Calculated properties

Within harmonic transition-state theory on RPBE//rev-vdW-DF2, the elementary step SiICH3* + * → CH3* + SiI* on Si-terminated NbSi2(10-12) (remark: a pose with a barely broken bond is lower; the surface itself rearranges) is found to have a log10 k_b (s⁻¹ per site, unit coverages) at 300 °C of -1.0.